DFT results

Formula & Space group & Method & Result \\
\hline
Al$_2$SeS & P2/m & G₀W₀@r²SCAN & bandgap calculated with G0W0 2.60 eV \\
MgGa$_2$Te$_4$ & R$\bar{3}$m & vdW-DF3-opt2 & D$_{calc}$ 5.16 g/cm^3; ΔE vs. competing phases 24 meV/atom; density of states at the Fermi energy 0.04 per eV per atom \\
SnGeS2 & P2/m & DFT-HSE06 & computed smallest direct band-gap energy E$_g$,dir 1.42 eV \\
(100)-oriented ScO surface & Fm$\bar{3}$m & DFT-r2SCAN & work function Φ 2.15 eV \\
CeNiGe & I4$_1$md & DFT-r2SCAN & magnetization M 0.27 μB/atom \\
BaSc$_2$Sn$_2$ & I4/mmm & DFT-r2SCAN & D$_{calc}$ 4.93 g/cm^3; ΔE vs. competing phases 88 meV/atom; E$_{coh}$ per atom 4.01 eV atom⁻¹; density of states at the Fermi energy 0.20 per eV per atom \\
hexagonal Y$_3$Si$_5$ & - & DFT-r2SCAN & D$_{calc}$ 4.26 g/cm^3; ΔE vs. competing phases 19 meV/atom; E$_{coh}$ per atom 5.17 eV atom⁻¹; density of states at the Fermi energy 0.33 per eV per atom \\
BN: monolayer hexagonal BN with 2 O added, and 1 B and 2 N removed, structure c2a6f7 & - & PBEsol & energy relative to the initial configuration -2.38 eV \\
Na$_2$BaAgH$_5$ & I4/mcm & DFT-r2SCAN & computed smallest direct band-gap energy E$_g$,dir 2.89 eV \\
(001)-oriented LaTiGe surface & I4/mmm & r²SCAN+rVV10 & specific surface energy 0.67 J/m^2 \\
Zn$_2$ThGe$_4$O$_{12}$ & C2/m & DFT-r2SCAN & magnetization M 0.00 μB/atom \\
ZrO2: monoclinic ZrO2 with 1 C added and 3 O removed, in charge state −1, structure dcf59b & - & PBEsol & energy relative to the initial configuration -0.37 eV \\